Calculated properties

Crystal  Symmetry  Case  Functional  Result  observed
Al2SeSBr2  P-1  -  r2SCAN+D3(BJ)-ATM  formation energy -1.30 eV/atom  -
zinc aluminum tin phosphide ZnAl<sub>2</sub>SnP<sub>4</sub>  I-42m, #121  -  HSE06  formation energy -0.50 eV/atom  -
fcc Ir  Fm-3m  -2.25% uniaxial strain along [111], other dimensions held  PBEsol  resistivity from phonons at 300 K (in the basal plane) 3.866 μΩ cm; resistivity from phonons at 300 K (along c) 3.942 μΩ cm; electron-phonon coupling constant λ 0.376; electrons' mean free path at 300 K 10.01 nm  unstrained Ir (Fm-3m): resistivity = 5.3 μΩ cm (293 K), resistivity = 4.71 μΩ cm (wrought metal), electron–phonon coupling constant = 0.33 (by McMillan's formula, from Tc and Debye temperature with mu* = 0.13)
titanium niobium tantalum carbide TiNbTa<sub>4</sub>C<sub>6</sub>  C2/m, #12  -  PBEsol  density of states within about 0.4 eV of the Fermi level 0.313 states/eV per atom; shear modulus (Hill average) 226.1 GPa; Young's modulus (Hill average) 551.4 GPa; highest zone-centre vibration of the computed cell 702.3 cm⁻¹; energy of mixing from TiTa2C3 and NbTa2C3 in the Immm structure -3.125 meV/atom; Poisson's ratio (Hill average) 0.219  -